Calculated properties

PBEsol ΔSCF on r²SCAN+rVV10 geometries predicts that a C atom (in C7H11HfN; bonded to 3 H and N; one of 2 alike) of the adsorbed product of the step O-H* + O-Hf(C5H5)(NMe2)2* → (O)2Hf(C5H5)(NMe2)* + HNMe2 (earlier: HfCp(NMe2)3 binds at O-H and loses NMe2 as HNMe2) on amorphous SiO2 with a surface OH density of 4.1 nm⁻² (θ = 0.69 nm⁻²) (remark: not checked against measurements; one small patch, and a learned potential made the glass; the surface is metastable, as it has a lower form; the product may have lower forms) has a ΔBE(C 1s) vs. C bonded to 3 H and 1 N in HfCp(NMe2)3(g) of 0.45 eV.

HSE06 gives a-SiO2/a-InGaZnO4 interface with a nearby oxygen vacancy (3.1 Å into the a-InGaZnO4 from interface 2) (remark: one site in one model; a metastable level; the glass itself may hold the carrier; a lower structure may be missing; this method missed its lab check) a +2/+1 CTL referenced to the VBM of amorphous InGaZnO4 of 2.44 eV.